Calculated properties

trigonal HgZnSe2 [#156] was studied in WC (remark: without LO-TO splitting), where its top optical phonon equals 209 cm⁻¹. tetragonal Mn2PtPd5 [#123] (+1.6% biaxial strain in the (110) plane) was studied in DFT-LDA, where its density of states within about 0.2 eV of the Fermi level equals 1.089 states/eV per atom, its spin polarisation near the Fermi level equals 7.72 % and its largest spin moment on one atom equals 3.751 μB. A nanosheet of PbCl2 (+1.5% biaxial strain in its plane) was studied in GGA-PBEsol, where its electron affinity equals 4.30 eV. Within PET-OMat-S (machine-learned potential), rhombohedral NbSi4CGe4 [#160] (remark: doubtful: it includes the strain energy of another functional's geometry) is found to have an energy of formation of 0.33 eV per atom. tetragonal TlGaAl2Sb4 [#115] was studied in GGA-PBE, where its energy of formation equals -0.08 eV per atom. wolframite-type MgWO4 [P2/c] (-1% biaxial strain in the (010) plane) was studied in r2SCAN meta-GGA, where its longest distance from O to its first shell of neighbours equals 2.134 Å and its strain normal to the (010) plane equals 0.874 %. Heusler Co2MnGa [#225] was studied in r2SCAN meta-GGA, where its volume equals 11.4 Å³ per atom. trigonal HfSi3C4 [#156] (at 15 GPa) was studied in GGA-PBE, where its hole mass (harmonic mean over directions) equals 2.409 m_e.